{"formula": "180° domain wall on (010) in polar orthorhombic (Pca21) HfO2", "case": "tetragonal distortion pattern preserved, polar layers aligned, strain perpendicular to the polar axis of -1.5% along a and 0% along b", "xc": "r2SCAN+rVV10", "remark": "not checked against measurements", "computed band gap (of a single domain, on the supercell's k-mesh) [eV]": 5.0, "computed band gap (with the walls, on the supercell's k-mesh) [eV]": 4.9, "valence-band offset relative to a single domain [eV]": 0.12, "CBM shift with respect to the single domain [eV]": 0.02}
{"formula": "t-phase HfO2 (space group P42/nmc) with 6.25 cation% Si", "case": "lattice-matched to the polar phase's (111) plane under 0% biaxial strain, own minimum-energy orientation, cation disorder from a single Hf30Si2O64 SQS", "xc": "HSE06 on r2SCAN+rVV10 geometries", "remark": "not checked against measurements; the tetragonal cell is distorted, and is tetragonal only on average", "computed band gap (counting any defect levels) [eV]": 6.3}